Computed values

compound & space group & system & theory & remark & work function Φ [eV] & observed \\
\hline
thorium rhodium silicide ThRhSi3 & I4mm & (100) surface plane, 4.2 Å film & r2SCAN+SOC & - & 4.38 & - \\
MoSTe & R3m & sheet, 4 layers & DFT (LDA) & doubtful & 6.04 & - \\
C54-Si2Ti (001) surface & - & 10.7 Å film & DFT (LDA) & - & 3.70 & Si2Ti (Fddd): work function = 3.95 eV \\
titanium cobalt nickel silicide TiCoNiSi2 & I-4m2 & (100) surface plane, 5.4 Å film & DFT-PBEsol & - & 4.66 & - \\